vacuum-separated Hf0.5Zr0.5O2 (010) slab containing 6 cation planes and constructed from the antipolar orthorhombic structure (space group Pbca), indexed on a 10.0 × 5.2 × 5.1 Å cell, Hf and Zr in alternate planes, at +3% biaxial strain, bare | r²SCAN+rVV10 (remark: this method missed its lab check; it may have no barrier to the lower form; only metastable) | change from the bulk in the spacing between cation layers 1 and 2 (counted from the face with the higher vacuum level): -1.1 % | change from the bulk in the spacing between cation layers 2 and 3 (counted from the face with the higher vacuum level): 3.2 % | change from the bulk in the spacing between cation layers 3 and 4 (counted from the face with the higher vacuum level): -0.5 % | change from the bulk in the spacing between cation layers 4 and 5 (counted from the face with the higher vacuum level): 3.6 %